compound & method & remark & magnetic moment [μB/atom] \\
\hline
olivine cobalt(II) orthosilicate & PBE+D3 & D3 may have made this false; in its own antiferromagnetic order & 0.00 \\